First-principles data

Calculations on a single O adatom on Ti(0001) with DFT-PBEsol (remark: the program warned about an electronic state) yield a shortest distance to an Ti atom at the most stable adsorption site of 1.91 Å, a h$_{ad}$ at the global-minimum site (zero at the clean surface's outermost atom) of 1.10 Å, an unsigned Hirshfeld spin moment of the adatom in its ground-state adsorption site of 0.00 μ_B and an E$_{hcp}$ − E$_{fcc}$ of 0.382 eV.

Calculations on a single Mo adatom on the adsorbate-free Ti-terminated TiN(111) face with rev-vdW-DF2 (remark: the program warned about an electronic state) yield a shortest distance to an Ti atom at the transition state of the lowest-barrier hop of 2.40 Å, an elevation above the unadsorbed surface's outermost atom at the activated state of the easiest hop of 1.84 Å, a Bader charge at the saddle point for the most favorable hop of -0.79 e and a size of the adatom's Hirshfeld spin moment at the activated state of the easiest hop of 0.26 μ_B.

With DFT-PBEsol, we obtain for a single Co adatom on Ti(1 ML, pseudomorphic)/Ta(110) (remark: functionals disagree on its spin; the added element's arrangement is assumed) a shortest distance to an Ti atom at the most stable adsorption site of 2.23 Å, a h$_{ad}$ at the global-minimum site (zero at the clean surface's outermost atom) of 1.50 Å, a Bader partial charge at the energetically preferred site of -1.00 e and an unsigned Hirshfeld spin moment of the adatom in its ground-state adsorption site of 0.00 μ_B.